Calculated properties

| Compound | Case | Theory | Remark | Minimum Si–Ni bond length [Å] | Si-Ni bond length (max) [Å] | Interatomic distance between bonded Si atoms [Å] | Surface–adsorbate Si–Mo bond length [Å] |
|---|---|---|---|---|---|---|---|
| bare Pnma-NiSi(010) (shortest cell edge along b) | surface Si atom (bonded to 4 Ni and Si, and to Mo of the adsorbate; level with the adsorbate-free surface's top heavy atom) beside reacted Mo(CO)6 (split into C5MoO5 (on Ni and Si) and CO (on Ni)), adsorption density 0.89 nm⁻² | r2SCAN+rVV10 | the thin slab distorts; the surface is metastable, as it has a lower form; other products may be lower | 2.27 | 2.39 | 2.46 | 2.59 |